First-principles data

LiBaVCl6 [P312]
functional: r2SCAN+U+rVV10
formation energy relative to the convex hull: 53 meV/atom
mass density: 2.86 g/cm³

MgVSn4 [I4/mcm, #140]
functional: r2SCAN
cell volume per atom: 23.1 Å³ per atom